Al2InGa3As6 [P31m, No. 157] / HSE06+D4 (remark: doubtful: it includes the strain energy of another functional's geometry) / mixing energy relative to InGaAs2 and AlGaAs2 in the P3m1 structure -5.594 meV per atom